First-principles data

Task: estimate the PET-OMat-S+D3(BJ) (machine-learned potential) result for lanthanum lutetium aluminum oxide (LaLuAl2O6) (P-3m1, no. 164).
Answer: mean atomic volume 12.3 Å^3/atom